Calculated properties

| compound | system | functional | remark | result |
|---|---|---|---|---|
| dissociation of [Co(H2PO4)(H2O)5]⁺ into [Co(HPO4)(H2O)5] and H⁺ in aqueous solution | ligand, in any protonation state: phosphate | r²SCAN-D4/SMD//B3LYP-D4 with 12 explicit outer waters | the same calculation in ωB97M-V/SMD missed its lab check; the method's mean absolute error on like measurements is 2.6 log units | dissociation constant (pKa, 25 °C) 1.7 |
| ionization of [Cd(C3H4N2)(H2O)5]²⁺ in water to H⁺ and the conjugate base [Cd(C3H4N2)(OH)(H2O)4]⁺ | ligand, in any protonation state: imidazole | LC-ωPBE-D3(BJ)/SMD//B3LYP-D4 with no outer waters and a literature proton hydration energy | the same calculation in ωB97M-V/SMD missed its lab check; the method's mean absolute error on like measurements is 4.1 log units | dissociation constant (pKa, 25 °C) 12.7 |
| the aqueous equilibrium [TaO(OH)3(H2O)2] ⇌ [TaO(OH)4(H2O)]⁻ + H⁺ | - | ωB97M-V/SMD//B3LYP-D4 with 12 explicit outer waters plus a DLPNO-CCSD(T) correction found without them | the same calculation in ωB97M-V/SMD missed its lab check; the method's mean absolute error on like measurements is 1.9 log units | dissociation constant (pKa, 25 °C) 8.7 |
| loss of H⁺ from the neutral complex [Mn(OH)3(H2O)3] to give [Mn(OH)4(H2O)2]⁻ in water | - | ωB97M-V/SMD//B3LYP-D4 with 12 explicit outer waters | this method missed its lab check; the method's mean absolute error on like measurements is 1.6 log units | dissociation constant (pKa, 25 °C) 6.8; standard-state reaction Gibbs free energy (25 °C) 38.7 kJ/mol |
| the aqueous equilibrium [Cd(OH)3(H2O)]⁻ ⇌ [Cd(OH)4]²⁻ + H⁺ | - | ωB97M-V/C-PCM//B3LYP-D4 with no outer waters and a literature proton hydration energy | the same calculation in ωB97M-V/SMD missed its lab check; a structure keeps a stray imaginary mode | dissociation constant (pKa, 25 °C) 19.4 |
| dissociation of [SnF(H2O)3]⁺ into [SnF(OH)(H2O)2] and H⁺ in aqueous solution | - | r²SCAN-D4/SMD//B3LYP-D4 with no outer waters and a literature proton hydration energy | the same calculation in ωB97M-V/SMD missed its lab check; the method's mean absolute error on like measurements is 4.0 log units | dissociation constant (pKa, 25 °C) 2.8 |
| loss of H⁺ from the neutral complex [WO2(C2H4NO2)(OH)(H2O)] to give [WO2(C2H4NO2)(OH)2]⁻ in water | ligand, in any protonation state: glycinate | ωB97M-V/SMD//B3LYP-D4 with 12 explicit outer waters | this method missed its lab check; the method's mean absolute error on like measurements is 1.6 log units | dissociation constant (pKa, 25 °C) 2.2; standard-state reaction Gibbs free energy (25 °C) 12.6 kJ/mol |
| acid dissociation equilibrium C5H9NO2 ⇌ H⁺ + C5H8NO2⁻ in aqueous solution | ligand, in any protonation state: L-prolinate | ωB97M-V/SMD//B3LYP-D4 with 12 explicit outer waters plus a DLPNO-CCSD(T) correction found without them | the method's mean absolute error on like measurements is 1.0 log units | dissociation constant (pKa, 25 °C) 10.5 |
| ionization of [Co(C3H4N2)(H2O)5]²⁺ in water to H⁺ and the conjugate base [Co(C3H4N2)(OH)(H2O)4]⁺ | ligand, in any protonation state: pyrazole | ωB97M-V/SMD//B3LYP-D4 with no outer waters and a literature proton hydration energy | this method missed its lab check; the method's mean absolute error on like measurements is 4.1 log units | dissociation constant (pKa, 25 °C) 8.3; standard-state reaction Gibbs free energy (25 °C) 47.6 kJ/mol |
| the aqueous equilibrium [MoOF4(OH)]⁻ ⇌ [MoO2F4]²⁻ + H⁺ | - | DLPNO-CCSD(T)/CBS//B3LYP-D4 plus ωB97M-V/SMD solvation with no outer waters and a literature proton hydration energy | the same calculation in ωB97M-V/SMD missed its lab check; the method's mean absolute error on like measurements is 4.4 log units | dissociation constant (pKa, 25 °C) -3.4 |
| loss of H⁺ from the neutral complex [MoO2(C4H5O6)(OH)(H2O)] to give [MoO2(C4H4O6)(OH)(H2O)]⁻ in water | ligand, in any protonation state: L-tartrate | ωB97M-V/SMD//B3LYP-D4 with 12 explicit outer waters | this method missed its lab check; the method's mean absolute error on like measurements is 1.6 log units | dissociation constant (pKa, 25 °C) 3.9; standard-state reaction Gibbs free energy (25 °C) 22.2 kJ/mol |
| acid dissociation equilibrium CH4S ⇌ H⁺ + CH3S⁻ in aqueous solution | ligand, in any protonation state: methanethiolate | r²SCAN-D4/SMD//B3LYP-D4 with no outer waters and a literature proton hydration energy | the same calculation in ωB97M-V/SMD missed its lab check; the method's mean absolute error on like measurements is 3.4 log units | dissociation constant (pKa, 25 °C) 21.2 |